Computed values

At the r2SCAN + SOC level, electrons in the conduction band of barium hexathiodiphosphate(IV) (P21/c) shows a Seebeck coefficient at 600 K and a carrier concentration of 1e+18 cm⁻³ of -718 μV/K, a Seebeck coefficient at 600 K and a carrier concentration of 1e+19 cm⁻³ of -519 μV/K, a Seebeck coefficient at 600 K and a carrier concentration of 1e+20 cm⁻³ of -321 μV/K and a Seebeck coefficient at 600 K and a carrier concentration of 1e+21 cm⁻³ of -126 μV/K.

According to r2SCAN + SOC, holes in yttrium oxyorthogermanate (Pnma) has a Seebeck coefficient at 600 K and a carrier concentration of 1e+18 cm⁻³ of 800 μV/K, a Seebeck coefficient at 600 K and a carrier concentration of 1e+19 cm⁻³ of 602 μV/K, a Seebeck coefficient at 600 K and a carrier concentration of 1e+20 cm⁻³ of 403 μV/K and a Seebeck coefficient at 600 K and a carrier concentration of 1e+21 cm⁻³ of 200 μV/K.

According to HSE06 + SOC, electrons in Cu3TaTe3Se (R3m) has a Seebeck coefficient at 600 K and a carrier concentration of 1e+18 cm⁻³ of -699 μV/K, a Seebeck coefficient at 600 K and a carrier concentration of 1e+19 cm⁻³ of -501 μV/K, a Seebeck coefficient at 600 K and a carrier concentration of 1e+20 cm⁻³ of -303 μV/K and a Seebeck coefficient at 600 K and a carrier concentration of 1e+21 cm⁻³ of -115 μV/K.

According to r2SCAN + SOC, electrons in the conduction band of MgBe2Te3 (Cc) has a Seebeck coefficient at 600 K and a carrier concentration of 1e+18 cm⁻³ of -492 μV/K, a Seebeck coefficient at 600 K and a carrier concentration of 1e+19 cm⁻³ of -300 μV/K, a Seebeck coefficient at 600 K and a carrier concentration of 1e+20 cm⁻³ of -155 μV/K and a Seebeck coefficient at 600 K and a carrier concentration of 1e+21 cm⁻³ of -56 μV/K.

According to HSE06 + SOC, holes in cubic titanium diphosphate (Pa-3) (remark: The holes are so heavy that they may hop rather than move in bands, which the calculation assumes) has a Seebeck coefficient at 600 K and a carrier concentration of 1e+18 cm⁻³ of 834 μV/K, a Seebeck coefficient at 600 K and a carrier concentration of 1e+19 cm⁻³ of 636 μV/K, a Seebeck coefficient at 600 K and a carrier concentration of 1e+20 cm⁻³ of 438 μV/K and a Seebeck coefficient at 600 K and a carrier concentration of 1e+21 cm⁻³ of 238 μV/K.

According to r2SCAN + SOC, holes in Ag6Te2Se (C2/m) (remark: The undoped crystal's own electrons and holes change the coefficient by 10 μV/K or more up to 10¹⁹ per cm³ at 300 K, up to 10²⁰ at 600 K and up to 10²⁰ at 900 K, and the second set's often at heavier doping and lower temperature too. Those values, of which some even have their sign reversed, hang on the gap, and on giving electrons and holes the same relaxation time. r2SCAN usually makes a gap too narrow. HSE06 gives these bands a gap of 0.07 eV) has a Seebeck coefficient at 600 K and a carrier concentration of 1e+18 cm⁻³ of -46 μV/K, a Seebeck coefficient at 600 K and a carrier concentration of 1e+19 cm⁻³ of 31 μV/K, a Seebeck coefficient at 600 K and a carrier concentration of 1e+20 cm⁻³ of 167 μV/K and a Seebeck coefficient at 600 K and a carrier concentration of 1e+21 cm⁻³ of 71 μV/K.

According to HSE06 + SOC, electrons in the conduction band of AgAlP2Se6 (C2) has a Seebeck coefficient at 600 K and a carrier concentration of 1e+18 cm⁻³ of -427 μV/K, a Seebeck coefficient at 600 K and a carrier concentration of 1e+19 cm⁻³ of -238 μV/K, a Seebeck coefficient at 600 K and a carrier concentration of 1e+20 cm⁻³ of -112 μV/K and a Seebeck coefficient at 600 K and a carrier concentration of 1e+21 cm⁻³ of -92 μV/K.

According to r2SCAN + SOC, holes in ordered BaTe0.5Se2.5 (Cm) (remark: The undoped crystal's own electrons and holes change the coefficient by 10 μV/K or more up to 10¹⁸ per cm³ at 600 K and up to 10¹⁹ at 900 K, and the second set's often at heavier doping and lower temperature too. Those values, of which some even have their sign reversed, hang on the gap, and on giving electrons and holes the same relaxation time. r2SCAN usually makes a gap too narrow. HSE06 gives these bands a gap of 0.99 eV) has a Seebeck coefficient at 600 K and a carrier concentration of 1e+18 cm⁻³ of 590 μV/K, a Seebeck coefficient at 600 K and a carrier concentration of 1e+19 cm⁻³ of 437 μV/K, a Seebeck coefficient at 600 K and a carrier concentration of 1e+20 cm⁻³ of 246 μV/K and a Seebeck coefficient at 600 K and a carrier concentration of 1e+21 cm⁻³ of 87 μV/K.

At the r2SCAN + SOC level, electrons in the conduction band of LaOS (Cmce) shows a Seebeck coefficient at 600 K and a carrier concentration of 1e+18 cm⁻³ of -768 μV/K, a Seebeck coefficient at 600 K and a carrier concentration of 1e+19 cm⁻³ of -569 μV/K, a Seebeck coefficient at 600 K and a carrier concentration of 1e+20 cm⁻³ of -371 μV/K and a Seebeck coefficient at 600 K and a carrier concentration of 1e+21 cm⁻³ of -175 μV/K.

According to r2SCAN + SOC, holes in zinc metavanadate (P-1) has a Seebeck coefficient at 600 K and a carrier concentration of 1e+18 cm⁻³ of 785 μV/K, a Seebeck coefficient at 600 K and a carrier concentration of 1e+19 cm⁻³ of 587 μV/K, a Seebeck coefficient at 600 K and a carrier concentration of 1e+20 cm⁻³ of 389 μV/K and a Seebeck coefficient at 600 K and a carrier concentration of 1e+21 cm⁻³ of 194 μV/K.

At the r2SCAN + SOC level, electrons in the conduction band of Zn2GeSiAs4 (I-4) (remark: The undoped crystal's own electrons and holes change the coefficient by 10 μV/K or more up to 10¹⁸ per cm³ at 900 K, and the second set's often at heavier doping and lower temperature too. Those values hang on the gap, and on giving electrons and holes the same relaxation time. r2SCAN usually makes a gap too narrow. HSE06 gives these bands a gap of 1.34 eV) shows a Seebeck coefficient at 600 K and a carrier concentration of 1e+18 cm⁻³ of -465 μV/K, a Seebeck coefficient at 600 K and a carrier concentration of 1e+19 cm⁻³ of -275 μV/K, a Seebeck coefficient at 600 K and a carrier concentration of 1e+20 cm⁻³ of -133 μV/K and a Seebeck coefficient at 600 K and a carrier concentration of 1e+21 cm⁻³ of -67 μV/K.

According to HSE06 + SOC, electrons in γ-Y2Si2O7 (P21/c) has a Seebeck coefficient at 600 K and a carrier concentration of 1e+18 cm⁻³ of -499 μV/K, a Seebeck coefficient at 600 K and a carrier concentration of 1e+19 cm⁻³ of -303 μV/K, a Seebeck coefficient at 600 K and a carrier concentration of 1e+20 cm⁻³ of -129 μV/K and a Seebeck coefficient at 600 K and a carrier concentration of 1e+21 cm⁻³ of -41 μV/K.

At the r2SCAN + SOC level, electrons in the conduction band of ordered InSe0.25S0.75 (Pmn21) (remark: The undoped crystal's own electrons and holes change the coefficient by 10 μV/K or more up to 10¹⁸ per cm³ at 900 K, and the second set's often at heavier doping and lower temperature too. Those values hang on the gap, and on giving electrons and holes the same relaxation time. r2SCAN usually makes a gap too narrow. HSE06 gives these bands a gap of 1.48 eV) shows a Seebeck coefficient at 600 K and a carrier concentration of 1e+18 cm⁻³ of -500 μV/K, a Seebeck coefficient at 600 K and a carrier concentration of 1e+19 cm⁻³ of -304 μV/K and a Seebeck coefficient at 600 K and a carrier concentration of 1e+20 cm⁻³ of -130 μV/K.

At the r2SCAN + SOC level, electrons in Li3AlH6 (R-3) shows a Seebeck coefficient at 600 K and a carrier concentration of 1e+18 cm⁻³ of -745 μV/K, a Seebeck coefficient at 600 K and a carrier concentration of 1e+19 cm⁻³ of -546 μV/K, a Seebeck coefficient at 600 K and a carrier concentration of 1e+20 cm⁻³ of -349 μV/K and a Seebeck coefficient at 600 K and a carrier concentration of 1e+21 cm⁻³ of -159 μV/K.

At the HSE06 + SOC level, electrons in Zn6VO4(PO4)3 (P1) (remark: The electrons are so heavy that they may hop rather than move in bands, which the calculation assumes) shows a Seebeck coefficient at 600 K and a carrier concentration of 1e+18 cm⁻³ of -761 μV/K, a Seebeck coefficient at 600 K and a carrier concentration of 1e+19 cm⁻³ of -563 μV/K, a Seebeck coefficient at 600 K and a carrier concentration of 1e+20 cm⁻³ of -364 μV/K and a Seebeck coefficient at 600 K and a carrier concentration of 1e+21 cm⁻³ of -160 μV/K.

According to r2SCAN + SOC, electrons in the conduction band of ordered Ba0.8Sr0.2Te (R-3m) has a Seebeck coefficient at 600 K and a carrier concentration of 1e+18 cm⁻³ of -572 μV/K, a Seebeck coefficient at 600 K and a carrier concentration of 1e+19 cm⁻³ of -374 μV/K, a Seebeck coefficient at 600 K and a carrier concentration of 1e+20 cm⁻³ of -184 μV/K and a Seebeck coefficient at 600 K and a carrier concentration of 1e+21 cm⁻³ of -61 μV/K.

At the HSE06 + SOC level, electrons in the conduction band of AuAlS2 (P63/mmc) shows a Seebeck coefficient at 600 K and a carrier concentration of 1e+18 cm⁻³ of -525 μV/K, a Seebeck coefficient at 600 K and a carrier concentration of 1e+19 cm⁻³ of -328 μV/K and a Seebeck coefficient at 600 K and a carrier concentration of 1e+20 cm⁻³ of -148 μV/K.

At the r2SCAN + SOC level, holes in Sr4Zn3F14 (P-62m) (remark: The holes are so heavy that they may hop rather than move in bands, which the calculation assumes) shows a Seebeck coefficient at 600 K and a carrier concentration of 1e+18 cm⁻³ of 854 μV/K, a Seebeck coefficient at 600 K and a carrier concentration of 1e+19 cm⁻³ of 656 μV/K, a Seebeck coefficient at 600 K and a carrier concentration of 1e+20 cm⁻³ of 457 μV/K and a Seebeck coefficient at 600 K and a carrier concentration of 1e+21 cm⁻³ of 256 μV/K.

According to HSE06 + SOC, holes in ordered CdTe0.25S0.75 (R3m) has a Seebeck coefficient at 600 K and a carrier concentration of 1e+18 cm⁻³ of 280 μV/K, a Seebeck coefficient at 600 K and a carrier concentration of 1e+19 cm⁻³ of 271 μV/K and a Seebeck coefficient at 600 K and a carrier concentration of 1e+20 cm⁻³ of 90 μV/K.

At the HSE06 hybrid DFT level, electrons in the conduction band of CeHf7O16 (P-1) (remark: The electrons are so heavy that they may hop rather than move in bands, which the calculation assumes) shows a Seebeck coefficient at 600 K and a carrier concentration of 1e+18 cm⁻³ of -816 μV/K, a Seebeck coefficient at 600 K and a carrier concentration of 1e+19 cm⁻³ of -617 μV/K, a Seebeck coefficient at 600 K and a carrier concentration of 1e+20 cm⁻³ of -419 μV/K and a Seebeck coefficient at 600 K and a carrier concentration of 1e+21 cm⁻³ of -220 μV/K.

According to r2SCAN + SOC, electrons in the conduction band of Sn3SeS3 (P21/m) (remark: The undoped crystal's own electrons and holes change the coefficient by 10 μV/K or more up to 10¹⁹ per cm³ at 300 K, up to 10²⁰ at 600 K and up to 10²⁰ at 900 K, and the second set's often at heavier doping and lower temperature too. Those values, of which some even have their sign reversed, hang on the overlap, and on giving electrons and holes the same relaxation time. r2SCAN can close a real gap. HSE06 gives these bands a gap of 0.20 eV) has a Seebeck coefficient at 600 K and a carrier concentration of 1e+18 cm⁻³ of 7 μV/K, a Seebeck coefficient at 600 K and a carrier concentration of 1e+19 cm⁻³ of -10 μV/K, a Seebeck coefficient at 600 K and a carrier concentration of 1e+20 cm⁻³ of -135 μV/K and a Seebeck coefficient at 600 K and a carrier concentration of 1e+21 cm⁻³ of -99 μV/K.

According to HSE06 + SOC, holes in MgS2O6F2 (P-3) (remark: The holes are so heavy that they may hop rather than move in bands, which the calculation assumes) has a Seebeck coefficient at 600 K and a carrier concentration of 1e+18 cm⁻³ of 909 μV/K, a Seebeck coefficient at 600 K and a carrier concentration of 1e+19 cm⁻³ of 711 μV/K, a Seebeck coefficient at 600 K and a carrier concentration of 1e+20 cm⁻³ of 512 μV/K and a Seebeck coefficient at 600 K and a carrier concentration of 1e+21 cm⁻³ of 312 μV/K.

At the r2SCAN + SOC level, holes in NaLi3(NH2)4 (I-4) (remark: The holes are so heavy that they may hop rather than move in bands, which the calculation assumes) shows a Seebeck coefficient at 600 K and a carrier concentration of 1e+18 cm⁻³ of 866 μV/K, a Seebeck coefficient at 600 K and a carrier concentration of 1e+19 cm⁻³ of 667 μV/K, a Seebeck coefficient at 600 K and a carrier concentration of 1e+20 cm⁻³ of 469 μV/K and a Seebeck coefficient at 600 K and a carrier concentration of 1e+21 cm⁻³ of 269 μV/K.

At the HSE06 + SOC level, electrons in the conduction band of ordered Cs0.5Li0.5F (C2/c) shows a Seebeck coefficient at 600 K and a carrier concentration of 1e+18 cm⁻³ of -493 μV/K, a Seebeck coefficient at 600 K and a carrier concentration of 1e+19 cm⁻³ of -298 μV/K and a Seebeck coefficient at 600 K and a carrier concentration of 1e+20 cm⁻³ of -125 μV/K.